DFT results

Al6LuY (P4/mmm) was studied in DFT (LDA) (remark: doubtful: it includes the strain energy of another functional's geometry), where its ΔHf equals -0.5 eV per atom.

triclinic CaGe2O5 was studied in DFT (LDA) (remark: doubtful: it includes the strain energy of another functional's geometry), where its ΔHf equals -2.4 eV per atom.

Within BEEF-vdW, MoRu2Ti3 (P-3m1) (remark: doubtful: it includes the strain energy of another functional's geometry) is found to have a ΔHf of -0.5 eV per atom.

Within DFT-r2SCAN, Al2BaHfO6 (I-42m) is found to have a ΔHf of -3.2 eV per atom.